DFT results

Formula; Symmetry; Method; Result
monoclinic PbSeO4; -; DFT-r2SCAN; "one-dimensional r.m.s. amplitude of vibration of lead atoms at 0 K 0.038 Å; one-dimensional r.m.s. amplitude of vibration of selenium atoms at 0 K 0.039 Å; one-dimensional r.m.s. amplitude of vibration of oxygen atoms at 0 K 0.069 Å"
BaCaAs2; P-6m2; r2SCAN+rVV10; "one-dimensional r.m.s. amplitude of vibration of barium atoms at 0 K 0.040 Å; one-dimensional r.m.s. amplitude of vibration of calcium atoms at 0 K 0.052 Å; one-dimensional r.m.s. amplitude of vibration of arsenic atoms at 0 K 0.046 Å"
Ca1 Cu1 F1 S1; P4/nmm; DFT-r2SCAN; "one-dimensional r.m.s. amplitude of vibration of calcium atoms at 0 K 0.049 Å; one-dimensional r.m.s. amplitude of vibration of copper atoms at 0 K 0.056 Å; one-dimensional r.m.s. amplitude of vibration of sulfur atoms at 0 K 0.051 Å; one-dimensional r.m.s. amplitude of vibration of fluorine atoms at 0 K 0.059 Å"
CsB3O5; P212121; DFT-r2SCAN; "one-dimensional r.m.s. amplitude of vibration of cesium atoms at 0 K 0.050 Å; one-dimensional r.m.s. amplitude of vibration of boron atoms at 0 K 0.055 Å; one-dimensional r.m.s. amplitude of vibration of oxygen atoms at 0 K 0.061 Å"
La5 O12 Sn2; C2/m; DFT-r2SCAN; "one-dimensional r.m.s. amplitude of vibration of lanthanum atoms at 0 K 0.034 Å; one-dimensional r.m.s. amplitude of vibration of tin atoms at 0 K 0.031 Å; one-dimensional r.m.s. amplitude of vibration of oxygen atoms at 0 K 0.059 Å"
IrAs3; Im-3; DFT-r2SCAN; "one-dimensional r.m.s. amplitude of vibration of iridium atoms at 0 K 0.025 Å; one-dimensional r.m.s. amplitude of vibration of arsenic atoms at 0 K 0.035 Å"
O6 Pb1 Ti2; C2/m; DFT-r2SCAN; "one-dimensional r.m.s. amplitude of vibration of lead atoms at 0 K 0.031 Å; one-dimensional r.m.s. amplitude of vibration of titanium atoms at 0 K 0.039 Å; one-dimensional r.m.s. amplitude of vibration of oxygen atoms at 0 K 0.057 Å"
As2 Ca1 Sr2; Ibam; r2SCAN+rVV10; "one-dimensional r.m.s. amplitude of vibration of strontium atoms at 0 K 0.048 Å; one-dimensional r.m.s. amplitude of vibration of calcium atoms at 0 K 0.053 Å; one-dimensional r.m.s. amplitude of vibration of arsenic atoms at 0 K 0.047 Å"
Pb2PdBr6; P21/c; r2SCAN+rVV10; "one-dimensional r.m.s. amplitude of vibration of lead atoms at 0 K 0.044 Å; one-dimensional r.m.s. amplitude of vibration of palladium atoms at 0 K 0.042 Å; one-dimensional r.m.s. amplitude of vibration of bromine atoms at 0 K 0.052 Å"
mawsonite Cu6Fe2SnS8; -; DFT-r2SCAN; "one-dimensional r.m.s. amplitude of vibration of copper atoms at 0 K 0.052 Å; one-dimensional r.m.s. amplitude of vibration of iron atoms at 0 K 0.044 Å; one-dimensional r.m.s. amplitude of vibration of tin atoms at 0 K 0.038 Å; one-dimensional r.m.s. amplitude of vibration of sulfur atoms at 0 K 0.050 Å"
O8 Sr6 Ta1; Fm-3m; DFT-r2SCAN; "one-dimensional r.m.s. amplitude of vibration of strontium atoms at 0 K 0.043 Å; one-dimensional r.m.s. amplitude of vibration of tantalum atoms at 0 K 0.028 Å; one-dimensional r.m.s. amplitude of vibration of oxygen atoms at 0 K 0.061 Å"
half-Heusler TiRhSb; -; DFT-r2SCAN; "one-dimensional r.m.s. amplitude of vibration of titanium atoms at 0 K 0.041 Å; one-dimensional r.m.s. amplitude of vibration of rhodium atoms at 0 K 0.034 Å; one-dimensional r.m.s. amplitude of vibration of antimony atoms at 0 K 0.032 Å"
BaLaAlO4; P212121; DFT-r2SCAN; "one-dimensional r.m.s. amplitude of vibration of barium atoms at 0 K 0.037 Å; one-dimensional r.m.s. amplitude of vibration of lanthanum atoms at 0 K 0.033 Å; one-dimensional r.m.s. amplitude of vibration of aluminum atoms at 0 K 0.043 Å; one-dimensional r.m.s. amplitude of vibration of oxygen atoms at 0 K 0.062 Å"
AgCrP2S6; P2/c; r2SCAN+rVV10; "one-dimensional r.m.s. amplitude of vibration of silver atoms at 0 K 0.059 Å; one-dimensional r.m.s. amplitude of vibration of chromium atoms at 0 K 0.044 Å; one-dimensional r.m.s. amplitude of vibration of phosphorus atoms at 0 K 0.047 Å; one-dimensional r.m.s. amplitude of vibration of sulfur atoms at 0 K 0.054 Å"
Ge1 Ni2 Zn1; Fm-3m; DFT-r2SCAN; "one-dimensional r.m.s. amplitude of vibration of nickel atoms at 0 K 0.051 Å; one-dimensional r.m.s. amplitude of vibration of zinc atoms at 0 K 0.044 Å; one-dimensional r.m.s. amplitude of vibration of germanium atoms at 0 K 0.041 Å"
Cu2CoSnS4; I-42m; DFT-r2SCAN; "one-dimensional r.m.s. amplitude of vibration of copper atoms at 0 K 0.052 Å; one-dimensional r.m.s. amplitude of vibration of cobalt atoms at 0 K 0.046 Å; one-dimensional r.m.s. amplitude of vibration of tin atoms at 0 K 0.038 Å; one-dimensional r.m.s. amplitude of vibration of sulfur atoms at 0 K 0.050 Å"
Al3 Ca2 H3 O8; Cmce; DFT-r2SCAN; "one-dimensional r.m.s. amplitude of vibration of calcium atoms at 0 K 0.050 Å; one-dimensional r.m.s. amplitude of vibration of aluminum atoms at 0 K 0.044 Å; one-dimensional r.m.s. amplitude of vibration of oxygen atoms at 0 K 0.059 Å; one-dimensional r.m.s. amplitude of vibration of hydrogen atoms at 0 K 0.141 Å"
Cl6 Cs2 Li1 Sc1; R-3m; r2SCAN+rVV10; "one-dimensional r.m.s. amplitude of vibration of cesium atoms at 0 K 0.049 Å; one-dimensional r.m.s. amplitude of vibration of lithium atoms at 0 K 0.106 Å; one-dimensional r.m.s. amplitude of vibration of scandium atoms at 0 K 0.049 Å; one-dimensional r.m.s. amplitude of vibration of chlorine atoms at 0 K 0.063 Å"
Cd2 Mg1 O3; Cmc21; DFT-r2SCAN; "one-dimensional r.m.s. amplitude of vibration of magnesium atoms at 0 K 0.051 Å; one-dimensional r.m.s. amplitude of vibration of cadmium atoms at 0 K 0.041 Å; one-dimensional r.m.s. amplitude of vibration of oxygen atoms at 0 K 0.057 Å"
Nd1 Te2 Tl1; R-3m; r2SCAN+rVV10; "one-dimensional r.m.s. amplitude of vibration of thallium atoms at 0 K 0.045 Å; one-dimensional r.m.s. amplitude of vibration of neodymium atoms at 0 K 0.038 Å; one-dimensional r.m.s. amplitude of vibration of tellurium atoms at 0 K 0.040 Å"
C2 Cl1 Cs1 N2 Ni1; I4/mmm; DFT-r2SCAN; "one-dimensional r.m.s. amplitude of vibration of cesium atoms at 0 K 0.055 Å; one-dimensional r.m.s. amplitude of vibration of nickel atoms at 0 K 0.047 Å; one-dimensional r.m.s. amplitude of vibration of carbon atoms at 0 K 0.066 Å; one-dimensional r.m.s. amplitude of vibration of nitrogen atoms at 0 K 0.072 Å; one-dimensional r.m.s. amplitude of vibration of chlorine atoms at 0 K 0.066 Å"
Cu1 O4 Pd1 Zn1; Imma; DFT-r2SCAN; "one-dimensional r.m.s. amplitude of vibration of copper atoms at 0 K 0.040 Å; one-dimensional r.m.s. amplitude of vibration of zinc atoms at 0 K 0.041 Å; one-dimensional r.m.s. amplitude of vibration of palladium atoms at 0 K 0.029 Å; one-dimensional r.m.s. amplitude of vibration of oxygen atoms at 0 K 0.052 Å"
Ba4 F4 Ga2 Mn1 S6; Cmce; DFT-r2SCAN; "one-dimensional r.m.s. amplitude of vibration of barium atoms at 0 K 0.039 Å; one-dimensional r.m.s. amplitude of vibration of manganese atoms at 0 K 0.053 Å; one-dimensional r.m.s. amplitude of vibration of gallium atoms at 0 K 0.043 Å; one-dimensional r.m.s. amplitude of vibration of sulfur atoms at 0 K 0.055 Å; one-dimensional r.m.s. amplitude of vibration of fluorine atoms at 0 K 0.066 Å"
Bi1 In1 Te2; R3m; r2SCAN+rVV10; "one-dimensional r.m.s. amplitude of vibration of bismuth atoms at 0 K 0.039 Å; one-dimensional r.m.s. amplitude of vibration of indium atoms at 0 K 0.053 Å; one-dimensional r.m.s. amplitude of vibration of tellurium atoms at 0 K 0.042 Å"
CuInGa4Te8; P-42m; r2SCAN+rVV10; "one-dimensional r.m.s. amplitude of vibration of copper atoms at 0 K 0.053 Å; one-dimensional r.m.s. amplitude of vibration of indium atoms at 0 K 0.043 Å; one-dimensional r.m.s. amplitude of vibration of gallium atoms at 0 K 0.046 Å; one-dimensional r.m.s. amplitude of vibration of tellurium atoms at 0 K 0.041 Å"
palladseite (Pd17Se15); -; DFT-r2SCAN; "one-dimensional r.m.s. amplitude of vibration of palladium atoms at 0 K 0.040 Å; one-dimensional r.m.s. amplitude of vibration of selenium atoms at 0 K 0.039 Å"
N4 Ta1 Ti3; Pm-3m; DFT-r2SCAN; "one-dimensional r.m.s. amplitude of vibration of titanium atoms at 0 K 0.042 Å; one-dimensional r.m.s. amplitude of vibration of tantalum atoms at 0 K 0.028 Å; one-dimensional r.m.s. amplitude of vibration of nitrogen atoms at 0 K 0.050 Å"
Ba1 Ge1 Se4 Zn1; Ama2; r2SCAN+rVV10; "one-dimensional r.m.s. amplitude of vibration of barium atoms at 0 K 0.043 Å; one-dimensional r.m.s. amplitude of vibration of zinc atoms at 0 K 0.051 Å; one-dimensional r.m.s. amplitude of vibration of germanium atoms at 0 K 0.042 Å; one-dimensional r.m.s. amplitude of vibration of selenium atoms at 0 K 0.046 Å"
Cl7 Cs1 Ti2; P21/m; r2SCAN+U+rVV10; "one-dimensional r.m.s. amplitude of vibration of cesium atoms at 0 K 0.052 Å; one-dimensional r.m.s. amplitude of vibration of titanium atoms at 0 K 0.050 Å; one-dimensional r.m.s. amplitude of vibration of chlorine atoms at 0 K 0.062 Å"
MgNiSi2O6; C2/c; r2SCAN+U; "one-dimensional r.m.s. amplitude of vibration of magnesium atoms at 0 K 0.052 Å; one-dimensional r.m.s. amplitude of vibration of nickel atoms at 0 K 0.038 Å; one-dimensional r.m.s. amplitude of vibration of silicon atoms at 0 K 0.039 Å; one-dimensional r.m.s. amplitude of vibration of oxygen atoms at 0 K 0.052 Å"
As1 Cd2 P3 Sn2; C2; r2SCAN+rVV10; "one-dimensional r.m.s. amplitude of vibration of cadmium atoms at 0 K 0.046 Å; one-dimensional r.m.s. amplitude of vibration of tin atoms at 0 K 0.039 Å; one-dimensional r.m.s. amplitude of vibration of arsenic atoms at 0 K 0.043 Å; one-dimensional r.m.s. amplitude of vibration of phosphorus atoms at 0 K 0.050 Å"
SrCa4P8; C2/m; DFT-r2SCAN; "one-dimensional r.m.s. amplitude of vibration of strontium atoms at 0 K 0.044 Å; one-dimensional r.m.s. amplitude of vibration of calcium atoms at 0 K 0.053 Å; one-dimensional r.m.s. amplitude of vibration of phosphorus atoms at 0 K 0.050 Å"